Calculated properties

| Crystal | Symmetry | Theory | Remark | Mean atomic volume [Å³/atom] |
|---|---|---|---|---|
| ErMnNi4 | F-43m, No. 216 | r2SCAN meta-GGA | - | 13.4 |
| O6TaVW | P42nm, No. 102 | PET-OMat-S (machine-learned potential) | not the ground state | 11.9 |